We ran HSE06 on r2SCAN geometries on a Ga atom (bonded to 4 O at 1.80 to 1.92 Å) (the higher in coupling of 2 such) in a-InGaZnO4 (cooling rate 270 K/ps) (defect-free, quenched sample 2) (remark: such values missed their lab check; a learned potential made the glass) and found that its ⁷¹Ga C_Q is 17.2 MHz.